Crystal & Space group & System & measured & Theory & Remark & Result \\
\hline
Mo2SSe3 & P3m1 & +3.6% uniaxial strain along [0001] & - & DFT-LDA & - & theoretical VBM–CBM gap 0.61 eV \\
PtNiGeSi & P21/m & +3% uniaxial strain along [100] & - & DFT (PBE) & - & unit cell dimension a 5.538 Å; b 3.523 Å; lattice parameter c 6.052 Å; theoretical density 9.973 g/cm^3; average distance from each atom to its closest neighbor 2.393 Å; distance from germanium to the closest atom in its first coordination shell 2.388 Å \\
CaCdSbI & Pmm2 & at 1 GPa & - & DFT (PBE) & - & m$_{e}$* 0.25 m0 \\
cubic barium zirconate & Pm-3m, cubic & uniaxially strained by +1.2% along [001] & - & rigid-ion Morse (force field) & - & strain energy per atom 2.179 meV per atom; axial stress under uniaxial loading (tensile positive) 3.852 GPa \\
ScInAlN3 & P3m1 & +1% biaxial strain in the (0001) plane & - & WC & - & atomic volume 10.9 Å^3/atom \\
hexagonal Hg$_{3}$Sr$_{3}$As$_{2}$P & P-6, hexagonal & - & - & PBE+SOC & - & electronic density of states near the Fermi level (within about 0.2 eV) 0.376 states/eV per atom \\
trigonal ReMo$_{2}$WS$_{8}$ & P3m1, trigonal & +1% biaxial strain in (0001), no Poisson relaxation & - & PBE+D3(BJ) & - & electronic density of states near the Fermi level (within about 0.4 eV) 0.264 states/eV per atom; spin polarisation near the Fermi level 15.92 %; maximum spin magnetic moment on a single atom 0.345 μ_B; strain energy per atom 1.570 meV per atom; average in-plane normal stress (+ tensile, − compressive) 2.035 GPa \\
SrYIr4C4 & F222 & - & - & MACE-MPA-0 (machine-learned potential) & - & atomic volume 14.2 Å^3/atom \\
NbReSTe3 & P3m1 & - & - & r²SCAN+rVV10 & - & unit cell dimension a 3.553 Å; lattice parameter c 13.34 Å; theoretical density 7.901 g/cm^3; average distance from each atom to its closest neighbor 2.650 Å \\
LiPbP & P42/mmc & - & - & r2SCAN meta-GGA & - & lowest zone-centre optic mode frequency (negative when imaginary) -126.5 cm⁻¹ \\
tetragonal CoFe$_{2}$V & P4/mmm, tetragonal & - & - & r2SCAN meta-GGA & doubtful & electronic density of states near the Fermi level (within about 0.2 eV) 0.692 states/eV per atom; ⟨v$_{F}$⟩ 3.271 10⁵ m/s; spin polarisation near the Fermi level -21.81 %; maximum spin magnetic moment on a single atom 2.532 μ_B \\
PbZrO3 & P4mm & +2.4% biaxial strain in the (100) plane & - & DFT (PBEsol) & - & strain energy per atom 10.86 meV per atom; average in-plane normal stress (+ tensile, − compressive) 4.826 GPa \\
rhombohedral TiPbCl$_{6}$ & R3, rhombohedral & (0001) plane strained biaxially by +2% & - & rev-vdW-DF2 & - & strain energy per atom 2.396 meV per atom; average in-plane normal stress (+ tensile, − compressive) 0.690 GPa \\
ferrite (iron) & - & (001) plane strained biaxially by +1% & - & EAM (force field) & - & strain energy per atom 1.557 meV per atom; average in-plane normal stress (+ tensile, − compressive) 2.137 GPa \\
3C-SiC & F-43m & at 10 GPa & SiC (3C, F-43m) at ambient pressure: electronic permittivity 6.52; SiC (hexagonal (synthetic moissanite), P63mc) at ambient pressure: size of the birefringence 0.043 (single crystal, at 589 nm); SiC (β, F-43m) at ambient pressure: refractive index 2.6525 (at 589 nm) & DFT (PBE) & - & mean high-frequency relative permittivity 6.843; n$_{avg}$ (long-wavelength limit, mean over directions) 2.616; extraordinary minus ordinary refractive index 0.000 \\
cubic calcium hafnate & - & - & - & MS2 & - & theoretical lowest direct band-gap energy E$_{dir}$ 4.342 eV \\
orthorhombic Hg$_{4}$S$_{2}$SeTe & Pmmm, orthorhombic & - & - & PET-OMAD-S (machine-learned potential) & - & atomic volume 22.7 Å^3/atom \\
LaZrGa2Pb2 & Amm2 & - & - & PET-OMat-S (machine-learned potential) & - & E$_{f}$ -0.32 eV atom⁻¹ \\
trigonal GaIn$_{7}$GeSe$_{7}$ & P3m1, trigonal & - & - & rev-vdW-DF2 & - & atomic volume 28.7 Å^3/atom \\
orthorhombic VNb & Cmmm, orthorhombic & (010) plane strained biaxially by -2.4% & - & MACE-MPA-0 (machine-learned potential) & - & strain energy per atom 15.67 meV per atom; average in-plane normal stress (+ tensile, − compressive) -7.337 GPa \\
cubic ZrSe$_{2}$ (zirconium diselenide) & Fm-3m, cubic & - & - & DFT (PBEsol) & without LO-TO splitting & highest optical phonon frequency at Γ 155 cm⁻¹ \\
monoclinic NiPdSi$_{2}$ & P2$_{1}$, monoclinic & uniaxially strained by -0.75% along [001] & - & DFT-LDA & - & electronic density of states near the Fermi level (within about 0.2 eV) 0.313 states/eV per atom \\
hexagonal WS$_{2}$ (tungsten disulfide) & P6$_{3}$/mmc, hexagonal & +2.4% strain along [11-20], no Poisson relaxation & - & MACE-MPA-0+D3(BJ) (machine-learned potential) & - & strain energy per atom 8.041 meV per atom; axial stress under uniaxial loading (tensile positive) 5.765 GPa \\
GaSe & - & sheet & - & rSCAN & without LO-TO splitting & highest optical phonon frequency at Γ 315 cm⁻¹ \\
tetragonal AlRuLa$_{2}$O$_{6}$ & I4/m, tetragonal & - & - & MS2 & - & electronic density of states near the Fermi level (within about 0.2 eV) 0.343 states/eV per atom; spin polarisation near the Fermi level -96.78 %; maximum spin magnetic moment on a single atom 0.741 μ_B \\
monoclinic TaZr$_{2}$HfSe$_{8}$ & P2/m, monoclinic & uniaxially strained by -3.6% along [001] & - & PBE+D3(BJ) & - & theoretical VBM–CBM gap 0.00 eV \\
TaHf2N3 & P-6m2 & on the lattice of TaNb2N3 & - & DFT (PBEsol) & - & average distance from each atom to its closest neighbor 2.199 Å; ⟨d$_{NN}$⟩ (Hf site, 6-fold coordination) 2.234 Å \\
In3AlN4 & Pm & - & - & r²SCAN+D3(BJ) & - & m$_{e}$* 0.11 m0 \\
tetragonal ZnCd$_{2}$Te$_{3}$ & I-4m2, tetragonal & - & - & Stillinger-Weber (force field) & - & VRH shear modulus G 19.80 GPa; modulus of elasticity (Hill average) 51.95 GPa; C11 78.57 GPa; C12 26.88 GPa; C13 34.36 GPa; C33 65.44 GPa \\
HfZr3Se8 & P-3m1 & -0.8% biaxial strain in the (0001) plane & - & PBE+D3(BJ) & doubtful: the gap is so narrow that the bands may be crossed or inverted & theoretical lowest direct band-gap energy E$_{dir}$ 0.239 eV \\
orthorhombic TiNbTaN$_{3}$ & Amm2, orthorhombic & - & - & SevenNet-0 (machine-learned potential) & - & atomic volume 10.7 Å^3/atom \\
In8Te2Se3S3 & P3m1 & +0.8% uniaxial strain along [1-100] & - & PBE+D3(BJ) & - & atomic volume 29.8 Å^3/atom \\